Computed values

formula, case, theory, remark, C_Q(¹⁷O) [MHz], asymmetry parameter of the nuclear quadrupole interaction
amorphous Ga-Zn-O with Ga:Zn = 2:1, "O atom (bonded to 1 Ga and 2 Zn at 1.82 to 1.96 Å), defect-free quenched configuration #1", r2SCAN, such values missed their lab check; a learned potential made the glass, -4.43, 0.89